Computed values

HSE06 on r2SCAN geometries gives an O atom (bonded to 1 Ga and 2 Zn; 3.18 Å from the defect) at an O vacancy holding one H (charge +1; as H on metal; the missing O was bonded to 3 In and 1 Zn; nearest metals Zn at 1.8 Å, In at 2.2 Å, In at 2.3 Å, In at 2.5 Å and Zn at 3.0 Å) in InGaZnO4 in the amorphous phase (remark: such values missed their lab check; a learned potential made the glass) a C_Q (e²qQ/h) of ¹⁷O of 3.35 MHz.